Measurements on Fe3Se4 (monoclinic, pseudo NiAs type, C2/m) find a density of 6.52 g/cm³ (powder, 293 K, X-ray density from cell, neutron diffraction). GGA-PBEsol predicts that Fe3Se4 [C2/m, #12] (spins alternating (010) planes) has a ρ of 7.663 g/cm^3 and a mean nearest-neighbour distance of 2.346 angstrom.
r²SCAN gives RbSe6Te2 [R-3m, #166] a ρ of 4.264 g/cm^3, a mean nearest-neighbour distance of 2.716 angstrom, an a of 9.545 angstrom, a c-axis length of 24.12 angstrom and an average distance from the Rb site to its 6 nearest neighbors of 3.740 angstrom.
GGA-PBEsol predicts that LaMg4Si3 [P4/mmm, #123] has a ρ of 3.166 g/cm^3, a mean nearest-neighbour distance of 2.693 angstrom, an a of 4.418 angstrom, a c-axis length of 8.608 angstrom and an average distance from the La site to its 16 nearest neighbors of 3.423 angstrom.
In experiments on Ag3AsO4 (P-43n), the density is 6.657 g/cm³ (298 K) and a = 6.12 Å (cubic (H2_1)). r²SCAN gives Ag3AsO4 [P-43n] a ρ of 6.622 g/cm^3, a mean nearest-neighbour distance of 1.959 angstrom, an a of 6.144 angstrom and an average distance from the As site to its 4 nearest neighbors of 1.711 angstrom.
r²SCAN predicts that As2Li5MoN [P4/mmm, #123] has a ρ of 4.022 g/cm^3, a mean nearest-neighbour distance of 2.225 angstrom, an a of 5.546 angstrom, a c-axis length of 3.953 angstrom and an average distance from the Mo site to its 2 nearest neighbors of 1.976 angstrom.
As measured, GeS (amorphous) has a density of 3.31 g/cm³ (freshly precipitated powder). GGA-PBE gives cubic GeS [Fm-3m, #225] a ρ of 4.361 g/cm^3, a mean nearest-neighbour distance of 2.711 angstrom, an a of 5.423 angstrom and an average distance from the S site to its 6 nearest neighbors of 2.711 angstrom.
GGA-PBE gives BiInSr [P6_3/mmc, #194] a ρ of 6.678 g/cm^3, a mean nearest-neighbour distance of 3.382 angstrom, an a of 5.551 angstrom, a c-axis length of 7.666 angstrom and an average distance from the In site to its 3 nearest neighbors of 3.205 angstrom.
GGA-PBE gives MgCd3 [P-6m2] a ρ of 6.702 g/cm^3, a mean nearest-neighbour distance of 3.071 angstrom, an a of 3.247 angstrom, a c-axis length of 9.811 angstrom and an average distance from the Cd site to its 12 nearest neighbors of 3.173 angstrom.
GGA-PBE gives HfSn3Te8 [R-3m, #166] a ρ of 6.410 g/cm^3, a mean nearest-neighbour distance of 2.940 angstrom, an a of 8.285 angstrom, a c-axis length of 20.33 angstrom and an average distance from the Te site to its 3 nearest neighbors of 2.988 angstrom.
GGA-PBEsol gives Ag3As2Ca3P [P3, #143] a ρ of 5.721 g/cm^3, a mean nearest-neighbour distance of 2.765 angstrom, an a of 7.047 angstrom and a c-axis length of 8.432 angstrom.
GGA-PBEsol gives BiCaSr [Imm2, #44] a ρ of 5.311 g/cm^3, a mean nearest-neighbour distance of 3.308 angstrom, an a of 4.899 angstrom, a b of 4.945 angstrom, a c-axis length of 17.38 angstrom and an average distance from the Ca site to the atoms in its nearest-neighbour shell of 3.462 angstrom.
GGA-PBE predicts that HfO6Sn2 [P-3m1, #164] has a ρ of 8.441 g/cm^3, a mean nearest-neighbour distance of 2.197 angstrom, an a of 3.564 angstrom and an average distance from the Sn site to its 8 nearest neighbors of 2.221 angstrom.